PET-OMAD-S (machine-learned potential) gives η2-AlCu (+0.8% [100] uniaxial strain) an E(ε) − E(0) of 0.368 meV atom⁻¹ and a σ (uniaxial, tension positive) of 1.106 GPa.
DFT (PBE) predicts that Si4Ge3Sn [Pm] (-0.75% biaxial strain in the (100) plane) has an E(ε) − E(0) of 1.459 meV atom⁻¹ and a mean biaxial stress (tension positive) of -1.208 GPa.
DFT-LDA gives hexagonal lead telluride PbTe [P63/mmc] ((0001) biaxial strain, ε = -4.5%) an E(ε) − E(0) of 23.59 meV atom⁻¹ and a mean biaxial stress (tension positive) of -2.626 GPa.
DFT (PBE) predicts that cinnabar-type HgTe ((0001) biaxial strain, ε = -0.5%) has an E(ε) − E(0) of 0.087 meV atom⁻¹ and a mean biaxial stress (tension positive) of -0.086 GPa.
PBE+D3(BJ) gives hexagonal H2CdO2 ((0001) biaxial strain, ε = +0.5%) an E(ε) − E(0) of 0.187 meV atom⁻¹ and a mean biaxial stress (tension positive) of 0.716 GPa.
PET-OMat-S (machine-learned potential) gives hexagonal Zn3TlPAs2 [P-6m2] ((0001) biaxial strain, ε = -1%) an E(ε) − E(0) of 1.372 meV atom⁻¹ and a mean biaxial stress (tension positive) of -0.997 GPa.
MACE-MPA-0 (machine-learned potential) predicts that orthorhombic SiGe [Pmma] (under biaxial strain of +3% in the (010) plane, other dimensions fixed) has an E(ε) − E(0) of 21.54 meV atom⁻¹ and a mean biaxial stress (tension positive) of 4.924 GPa.
GFN1-xTB (tight binding) predicts that rhombohedral Al4PAs3 [R3m] (under biaxial strain of +3% in the (0001) plane, other dimensions fixed) has an E(ε) − E(0) of 18.04 meV atom⁻¹ and a mean biaxial stress (tension positive) of 4.109 GPa.
MACE-MPA-0+D3(BJ) (machine-learned potential) gives vacancy-ordered double perovskite Cs2TeI6 (-1% [111] uniaxial strain) an E(ε) − E(0) of 0.293 meV atom⁻¹ and a σ (uniaxial, tension positive) of -0.209 GPa.
PET-OMAD-S (machine-learned potential) gives AgI [F-43m] (-3% biaxial strain in the (001) plane) an E(ε) − E(0) of 2.756 meV atom⁻¹ and a mean biaxial stress (tension positive) of -0.451 GPa.
WC gives orthorhombic GeSiO4 [Cmmm] ((001) biaxial strain, ε = +1.5%) an E(ε) − E(0) of 4.945 meV atom⁻¹ and a mean biaxial stress (tension positive) of 6.187 GPa.
PET-OMAD-S (machine-learned potential) gives hexagonal tin germanide SnGe [P63mc] ((11-20) biaxial strain, ε = +2.4%) an E(ε) − E(0) of 9.331 meV atom⁻¹ and a mean biaxial stress (tension positive) of 2.163 GPa.